First-principles data

crystal  case  method  remark  result
a-InGaZnO<sub>4</sub> at a low density of 4.75 g/cm³  O atom (bonded to 2 In and 1 Ga; 2.79 Å from the defect) at interstitial H (charge -1; as H on metal; nearest metals Ga at 1.5 Å, In at 3.0 Å, Ga at 3.2 Å, Ga at 3.4 Å and Ga at 3.5 Å)  r2SCAN  such values missed their lab check; a learned potential made the glass; usually not the lowest form at this charge  nuclear quadrupole coupling constant C_Q of ¹⁷O 4.83 MHz; η (EFG) 0.12
amorphous In-Zn oxide (In:Zn = 1:3)  O atom (bonded to 2 In and 2 Zn; 3.88 Å from the defect) at interstitial H (charge +1; as a hydroxyl; nearest metals Zn at 2.3 Å, Zn at 2.4 Å, Zn at 2.5 Å, Zn at 2.6 Å and Zn at 2.7 Å)  HSE06 on r2SCAN geometries  such values missed their lab check; a learned potential made the glass; the sign means little, as η is near 1  nuclear quadrupole coupling constant C_Q of ¹⁷O 2.49 MHz
amorphous In-Ga-O with In:Ga = 1:5  O atom (bonded to 1 In and 2 Ga; 2.56 Å from the defect) at an O vacancy (charge +2; the missing O was bonded to 4 Ga; nearest metals Ga at 2.2 Å, Ga at 2.2 Å, Ga at 2.5 Å, Ga at 2.7 Å and Ga at 3.5 Å)  LAK on r2SCAN geometries  such values missed their lab check; a learned potential made the glass  nuclear quadrupole coupling constant C_Q of ¹⁷O -4.16 MHz
amorphous oxide with a metal composition of In:Ga:Zn = 3:1:2  O atom (bonded to 3 In and 1 Zn at 1.97 to 2.60 Å), sample 3, generated by quenching, no defect introduced  HSE06 on r2SCAN geometries  such values missed their lab check; a learned potential made the glass  nuclear quadrupole coupling constant C_Q of ¹⁷O 3.21 MHz
amorphous Ga-Zn-O with Ga:Zn = 1:1  O atom (bonded to 2 Ga and 1 Zn; 3.99 Å from the defect) at interstitial H (charge -1; as a hydroxyl; nearest metals Ga at 2.4 Å, Ga at 2.5 Å, Zn at 2.5 Å, Ga at 2.7 Å and Ga at 2.9 Å)  HSE06 on r2SCAN geometries  such values missed their lab check; a learned potential made the glass; metals trap two of the electrons, and in HSE06 such forms are almost never as stable as charge +1; includes a lasting rearrangement of the glass  nuclear quadrupole coupling constant C_Q of ¹⁷O 5.82 MHz
amorphous oxide with a metal composition of In:Ga:Zn = 3:2:1  O atom (bonded to 4 In; 3.60 Å from the defect) at interstitial H (charge -1; as a hydroxyl; nearest metals Zn at 2.3 Å, In at 2.5 Å, Ga at 2.6 Å, In at 2.8 Å and In at 3.4 Å)  HSE06 on r2SCAN geometries  such values missed their lab check; a learned potential made the glass; it may ionize in a larger cell; metals trap two of the electrons, and in HSE06 such forms are almost never as stable as charge +1  nuclear quadrupole coupling constant C_Q of ¹⁷O 2.67 MHz
amorphous In-Ga-O with In:Ga = 1:2  O atom (bonded to 2 In and 1 Ga; 2.50 Å from the defect) at interstitial H (charge -1; as H on metal; nearest metals In at 1.8 Å, Ga at 1.9 Å, Ga at 3.2 Å, In at 3.3 Å and Ga at 3.7 Å)  HSE06 on r2SCAN geometries  such values missed their lab check; a learned potential made the glass; usually not the lowest form at this charge  nuclear quadrupole coupling constant C_Q of ¹⁷O 6.37 MHz
amorphous oxide with a metal composition of In:Ga:Zn = 1:1:4  O atom (bonded to 1 Ga and 2 Zn; 2.30 Å from the defect) at an O vacancy (charge +2; the missing O was bonded to 1 In and 3 Zn; nearest metals In at 1.6 Å, Zn at 2.5 Å, Zn at 2.5 Å, Zn at 2.7 Å and Ga at 3.0 Å)  HSE06 on r2SCAN geometries  such values missed their lab check; a learned potential made the glass  nuclear quadrupole coupling constant C_Q of ¹⁷O 4.97 MHz
amorphous oxide with a metal composition of In:Ga:Zn = 1:1:2  O atom (bonded to 1 In and 3 Zn at 1.94 to 2.21 Å), sample 2, generated by quenching, no defect introduced  LAK on r2SCAN geometries  such values missed their lab check; a learned potential made the glass; the sign means little, as η is near 1  nuclear quadrupole coupling constant C_Q of ¹⁷O -2.44 MHz
amorphous In-Ga-O with In:Ga = 1:1  O atom (bonded to 3 Ga; 2.81 Å from the defect) at an O vacancy holding two H (charge 0; as two H on metals; the missing O was bonded to 1 In and 2 Ga; nearest metals Ga at 1.8 Å, In at 2.1 Å, Ga at 2.9 Å, Ga at 3.0 Å and Ga at 3.3 Å)  HSE06 on r2SCAN geometries  such values missed their lab check; a learned potential made the glass; includes a lasting rearrangement of the glass  nuclear quadrupole coupling constant C_Q of ¹⁷O 6.34 MHz
amorphous oxide with a metal composition of In:Ga:Zn = 5:1:3  O atom (of a hydroxyl; neighbours Zn at 2.04 Å (which has 5 O), In at 2.13 Å (6 O), In at 2.47 Å (4 O); H at 0.985 Å; 0.98 Å from the defect) at interstitial H (charge -1; as a hydroxyl; nearest metals Zn at 2.4 Å, In at 2.5 Å, In at 2.6 Å, In at 2.9 Å and In at 3.1 Å)  LAK on r2SCAN geometries  such values missed their lab check; a learned potential made the glass; it may ionize in a larger cell; metals trap two of the electrons, and in HSE06 such forms are almost never as stable as charge +1; includes a lasting rearrangement of the glass  nuclear quadrupole coupling constant C_Q of ¹⁷O -5.05 MHz; η (EFG) 0.36
amorphous oxide with a metal composition of In:Ga:Zn = 2:1:3  O atom (bonded to 2 In and 2 Zn; 2.39 Å from the defect) at interstitial H (charge -1; as a hydroxyl; nearest metals Ga at 2.4 Å, Zn at 2.5 Å, Zn at 2.5 Å, In at 2.5 Å and Zn at 2.6 Å)  r2SCAN  such values missed their lab check; a learned potential made the glass; it may ionize in a larger cell; metals trap two of the electrons, and in HSE06 such forms are almost never as stable as charge +1; includes a lasting rearrangement of the glass  nuclear quadrupole coupling constant C_Q of ¹⁷O 3.24 MHz; η (EFG) 0.74
amorphous In-Zn-O with In:Zn = 2:1  O atom (bonded to 3 In and 1 Zn; 3.72 Å from the defect) at interstitial H (charge -1; as a hydroxyl; nearest metals In at 2.5 Å, In at 2.8 Å, In at 2.8 Å, In at 3.1 Å and In at 3.4 Å)  HSE06 on r2SCAN geometries  such values missed their lab check; a learned potential made the glass; metals trap two of the electrons, and in HSE06 such forms are almost never as stable as charge +1; includes a lasting rearrangement of the glass; the sign means little, as η is near 1  nuclear quadrupole coupling constant C_Q of ¹⁷O -2.52 MHz
amorphous oxide with a metal composition of In:Ga:Zn = 1:3:6  O atom (bonded to 4 Zn; 2.63 Å from the defect) at interstitial H (charge -1; as H on metal; nearest metals Ga at 1.6 Å, Zn at 2.0 Å, Zn at 2.1 Å, Zn at 3.2 Å and Zn at 3.3 Å)  r2SCAN  such values missed their lab check; a learned potential made the glass; usually not the lowest form at this charge  nuclear quadrupole coupling constant C_Q of ¹⁷O 1.20 MHz; η (EFG) 0.39
amorphous oxide with a metal composition of In:Ga:Zn = 4:2:3  O atom (bonded to 2 In and 2 Zn at 2.09 to 2.14 Å), sample 2, generated by quenching, no defect introduced  HSE06 on r2SCAN geometries  such values missed their lab check; a learned potential made the glass  nuclear quadrupole coupling constant C_Q of ¹⁷O 2.60 MHz
amorphous oxide with a metal composition of In:Ga:Zn = 4:1:1  O atom (bonded to 3 In; to 4 In without the defect; 3.24 Å from the defect) at an O vacancy holding two H (charge +2; as one H on metal and a hydroxyl; the missing O was bonded to 3 In and 1 Ga; nearest metals In at 2.2 Å, In at 2.2 Å, In at 2.3 Å, Ga at 2.4 Å and In at 3.1 Å)  LAK on r2SCAN geometries  such values missed their lab check; a learned potential made the glass  nuclear quadrupole coupling constant C_Q of ¹⁷O 3.44 MHz